compound; symmetry; theory; remark; mixing enthalpy with respect to R-3c Sc2Te3 and R-3c Sc2Se3 [meV atom⁻¹]
ordered Sc2Te0.5Se2.5; C2; AM05; doubtful: it includes the strain energy of another functional's geometry; 13.69
ordered Sc2Te1.5Se1.5; C2; OFR2; doubtful: it includes the strain energy of another functional's geometry; 34.74